First-principles data

With r²SCAN+U, we obtain for cubic V2NbO7 (space group Pa-3) a nearest neighbours (V–O) of 1.72 Å and a nearest neighbours (Nb–O) of 1.98 Å.
With HSE06, we obtain for F_O–V_N in orthorhombic Si2N2O (space group Cmc2_1) (remark: F_O–v_N can rearrange into a lower defect; shallow levels aren't counted) a highest stable charge of 2 e and a lowest stable charge of -2 e.
Calculations on a Li_Sr center in alpha-SrCN2 (space group Pnma) with r²SCAN with HSE06 band edges (remark: further charges may be stable) yield an emission width at 300 K (electron capture at charge 0) of 0.58 eV.
Calculations on orthorhombic TaI2Cl2 (space group Immm) with r²SCAN+rVV10 with HSE06 band edges yield a n type limit below conduction band of -0.19 eV.
Calculations on a (011) slab of orthorhombic K3AsS4 (space group Pnma) (terminated by a half-occupied layer of S over S) with r²SCAN+rVV10 yield a filled surface states above valence top of 0.26 eV and a tensile surface stress averaged over directions of 0.3 N/m.
Calculations on a Lu_i center in M'-type TaLuO4 with r²SCAN with HSE06 band edges yield a unpaired electrons (charge +3) of 0.00, a unpaired electrons (charge +2) of 1, a unpaired electrons (charge +1) of 0.00, a unpaired electrons (charge 0) of 1 and a unpaired electrons (charge -1) of 0.00.
With r²SCAN+rVV10, we obtain for a (10-10) slab of hexagonal TiPr3Sb5 (space group P6_3/mcm) (terminated by Pr over Sb) an outer atoms move out from slab middle (Pr) of -0.30 Å.
With r²SCAN+rVV10, we obtain for the (100) surface of C5H5CoN5O3 (space group P-1) (ending in half a plane of H over half a plane of N, C, H, C, half a plane of C, H, C, N, O, C, half a plane of N, half a plane of H and N) a surface energy of 0.4 J/m2.
With r2SCAN, we obtain for the (010) surface of Sr2Ir(OH)8 (space group P21/c) (ending in H over O, from the bulk band edges) an ionization energy of 4.3 eV.
With r²SCAN+rVV10, we obtain for tetragonal Ta2Se (space group P4/nmm) a layer strain when freed of 0.0 %, a layer spacing in the crystal of 9.98 Å and a shortest contact between layers of 3.66 Å.
Calculations on rhombohedral Pb2RaSb2 (space group R-3m) with r²SCAN+rVV10 yield an energy above hull of 0.0 meV/atom, a cohesive energy of 3.24 eV/atom, a density of 7.83 g/cm³ and a formation energy with spin-orbit coupling of -0.516 eV/atom.
Calculations on a dilute In solute in ScNiSn (space group P-62m) with r2SCAN (remark: it replaces Sn) yield a heat of solution at saturation of 0.00 eV and a change of volume of 0.0 Å³ per solute atom.
With r²SCAN with HSE06 band edges, we obtain for a V_Sc center in rhombohedral Sc2C3N6 (space group R-3c) (in equilibrium with the phases into which the crystal would decompose) a formation energy with Fermi level at valence band top (charge +3) of 6.10 eV, a formation energy with Fermi level at valence band top (charge +2) of 6.36 eV, a formation energy with Fermi level at valence band top (charge +1) of 6.95 eV, a formation energy with Fermi level at valence band top (charge -1) of 8.62 eV, a formation energy with Fermi level at valence band top (charge -2) of 9.82 eV and a formation energy with Fermi level at valence band top (charge -3) of 11.81 eV.
Calculations on a Sr_Sc center in double perovskite ScSr2SbO6 (space group P2_1/c) with r²SCAN with HSE06 band edges (remark: further charges may be stable) yield an emission width at 300 K (electron capture at charge 0) of 0.75 eV.
With r2SCAN, we obtain for the (01-12) surface of Cu3O2 (space group R-3m) (ending in half a plane of Cu over O) an outer atoms move out from slab middle (Cu) of -2.42 Å.
With r2SCAN, we obtain for a (11-21) slab of hexagonal AgYbSi (space group P-62m) (terminated by AgSi over Yb) a work function of 4.0 eV.